Simulation summary

Ga3Al2Sb5 in R3m, (11-20)-oriented surface, film thickness 8.7 Å by GGA-PBEsol => surface energy σ 0.6 J m-2